Simulation summary

aqueous [Ce(SO4)2(H2O)5], capped square antiprismatic, singlet, ligand bound by 4 sulfuryl O; ligand, in any protonation state: sulfate by B3LYP-D4/C-PCM with 12 explicit outer waters -> mean bond length from Ce to the ligand's sulfuryl O 2.414 Å, mean bond length from Ce to water 2.484 Å, number of hydrogen bonds donated to the outer waters 8, number of hydrogen bonds accepted from the outer waters 6